Q: What does vdW-DF-cx give for the (001) surface of Ti3Cu2O [P4132] (5.0 Å film)?
A: The E_vac − EF is 3.49 eV.

Task: estimate the DFT (r2SCAN) result for the (101) facet of Hf4GeSi [P4/mcc, no. 124] (6.1 Å thick film).
Answer: E_vac − EF 3.39 eV

Q: What does DFT (r2SCAN) give for the (10-10) surface of Mg3ZnAl3Ge2 [P-62m] (17.5 Å film)?
A: The E_vac − EF is 3.77 eV.

Q: What does DFT (r2SCAN) give for the (100) facet of YRh2Sn [I4/mmm, no. 139] (4.5 Å thick film)?
A: The E_vac − EF is 3.48 eV.

Q: What does DFT-PBEsol give for the (100) facet of Ba2InTe4 [P21/m, no. 11] (7.8 Å thick film) (remark: doubtful)?
A: The E_vac − EF is 4.33 eV.

Task: estimate the DFT-PBEsol result for the (101) facet of BaMn2Bi2 [I4/mmm, no. 139] (4.3 Å thick film) (remark: not the ground state).
Answer: E_vac − EF 3.86 eV

Q: What does DFT (r2SCAN) give for the (010) surface of TaNb3Mo [P-1] (10.3 Å film)?
A: The E_vac − EF is 3.69 eV.

Task: estimate the hybrid DFT (HSE06) result for the (10-10) facet of ScHfP2 [R-3m, no. 166] (6.4 Å thick film).
Answer: E_vac − EF 4.03 eV

Q: What does DFT-PBEsol give for a (110) surface slab of VNi (roughly 9 Å in thickness, a {100} face of the cubic parent, outermost nickel substituted with platinum)?
A: The E_vac − EF is 4.87 eV.

Task: estimate the DFT (r2SCAN) result for the (10-10) facet of Sc3PtZn3Si2 [P-62m, no. 189] (5.6 Å thick film).
Answer: E_vac − EF 3.51 eV

Task: estimate the DFT (r2SCAN) result for a (001) surface slab of FeNi2 (thickness ≈ 9 Å, Co substituted for the outermost Fe).
Answer: E_vac − EF 4.67 eV

Q: What does hybrid DFT (HSE06) give for the (10-10) surface of Fe2Co [P-3m1] (3.4 Å film) (remark: doubtful)?
A: The E_vac − EF is 3.95 eV.

Q: What does r2SCAN+D3(BJ) give for the (001) surface of PtPd2Cu [Cmcm] (5.7 Å film)?
A: The E_vac − EF is 5.24 eV.

Q: What does DFT-PBEsol give for the (110) facet of B2 LiTl (7.2 Å thick film) (remark: doubtful)?
A: The E_vac − EF is 3.77 eV.

Q: What does DFT (r2SCAN) give for the (110) facet of TaW [Fd-3m, no. 227] (4.5 Å thick film) (remark: doubtful)?
A: The E_vac − EF is 4.63 eV.

Q: What does DFT (r2SCAN) give for the (001) facet of ZrB12 (zirconium dodecaboride) [Fm-3m, no. 225] (3.7 Å thick film)?
A: The E_vac − EF is 6.06 eV.

Task: estimate the r2SCAN+SOC result for the (110) facet of AgAuSn [F-43m, no. 216] (9.0 Å thick film).
Answer: E_vac − EF 4.53 eV

Q: What does HISS+SOC give for the (001) facet of Ba2Sr3Ca4 [C2/m, no. 12] (8.6 Å thick film)?
A: The E_vac − EF is 2.60 eV.

Q: What does HISS give for the (110) facet of TaMoNiAl [F-43m, no. 216] (10.8 Å thick film)?
A: The E_vac − EF is 4.52 eV.

Q: What does r2SCAN+rVV10 give for the (110) surface of CrIr5 [P4/mmm] (3.8 Å film) (remark: doubtful: the cells may be in different spin or electronic states, so their differences needn't come from the stated change)?
A: The E_vac − EF is 5.59 eV.

Task: estimate the DFT (r2SCAN) result for the (100) facet of SrAg2GaS4 [I-42m, no. 121] (10.1 Å thick film).
Answer: E_vac − EF 6.20 eV

Q: What does DFT-PBEsol give for the (010) facet of Ba3Sr2Pd [Immm, no. 71] (9.3 Å thick film)?
A: The E_vac − EF is 2.44 eV.

Q: What does DFT-PBEsol give for the (11-20) surface of MgZnGa [P-6m2] (6.5 Å film)?
A: The E_vac − EF is 4.21 eV.

Q: What does DFT (r2SCAN) give for the (110) facet of MgRuGa [I4mm, no. 107] (6.7 Å thick film)?
A: The E_vac − EF is 4.16 eV.

Q: What does hybrid DFT (HSE06) give for the (110) facet of Fe2Ni3Cu [P4/mmm, no. 123] (3.5 Å thick film) (remark: doubtful)?
A: The E_vac − EF is 4.33 eV.

Task: estimate the DFT (r2SCAN) result for the (110) facet of ScPt5Zn4 [P4/mmm, no. 123] (4.1 Å thick film).
Answer: E_vac − EF 4.56 eV

Task: estimate the HSEsol result for the (10-10) facet of V4Cr2Mn3 [P-3m1, no. 164] (13.9 Å thick film).
Answer: E_vac − EF 4.19 eV

Q: What does TM give for the (10-11) facet of Co2PdNi2 [R-3m, no. 166] (4.4 Å thick film)?
A: The E_vac − EF is 4.67 eV.

Task: estimate the N12 result for the (001) facet of Al2VO5 [Cmcm, no. 63] (14.3 Å thick film).
Answer: E_vac − EF 5.24 eV

Q: What does DFT (r2SCAN) give for the (101) facet of Fe2Ir3Zn [P4/mmm, no. 123] (7.8 Å thick film) (remark: doubtful)?
A: The E_vac − EF is 4.44 eV.

Task: estimate the TM result for the (101) facet of BaScSi [P4/nmm, no. 129] (8.0 Å thick film).
Answer: E_vac − EF 3.41 eV

Q: What does DFT-PBEsol give for the (001) facet of Hf2CuSi4 [Cmcm, no. 63] (7.3 Å thick film)?
A: The E_vac − EF is 4.35 eV.